DFT results

According to r²SCAN, the lithium terbium scandium selenide Li3TbSc2Se6 [C2/m, No. 12] (remark: 4f levels left out) has a calculated least direct gap of 2.19 eV.